{"formula": "bare a-InGaZnO4", "case": "C atom (bonded to H, O and 2 C) of intact adsorbed AlMe2(OiPr), areal coverage of 0.86 per square nanometer", "xc": "HSE06 ΔSCF on r2SCAN+rVV10 geometries", "remark": "its lab check passed, but had no case like this; one small patch, and a learned potential made the glass", "C 1s binding energy (referenced to the vacuum level of the adsorbate-free surface, calibrated to one measured line) [eV]": 292.12}
{"formula": "methylated amorphous SiO2 with 2.8 Si-CH3/nm² and 1.4 OH/nm² (model of SiOCH)", "case": "imidazole adsorbed, 1.45 nm² of surface per supercell", "xc": "transition-state theory on r2SCAN+rVV10", "remark": "not checked against measurements; one patch of a glass that a learned potential made; the slab may have a lower form", "Arrhenius desorption activation energy of the intact molecule at 250 °C [eV]": 0.99, "log10(A_des / s⁻¹) for molecular desorption at 250 °C": 17.5, "log10[k_des,mol (s⁻¹)] at 150 °C": 5.8, "log10[k_des,mol (s⁻¹)] at 250 °C": 8.0, "log10[k_des,mol (s⁻¹)] at 350 °C": 9.5, "log10[k_des,mol (s⁻¹)] at 450 °C": 10.6}
{"formula": "Ru adatom on the (10-12) surface of hcp Ru", "case": "ideal surface with the energetically preferred termination", "xc": "r2SCAN", "remark": "not checked against measurements; uses lower magnetic states in which it wasn't relaxed", "ΔE_f (bulk reference) [eV]": 0.31}
{"formula": "slab model of the tetragonal HfO2 (001) surface (P42/nmc, free-standing, 6 cation layers)", "case": "hkl in the 3.6 × 3.6 × 5.2 Å cell setting, 1 NH3/25 Å² adsorbed on each face", "xc": "HSE06 on r2SCAN+rVV10 geometries", "remark": "not checked against measurements", "parent-crystal ΔE vs. bulk monoclinic (P21/c) [meV per cation]": 154.7}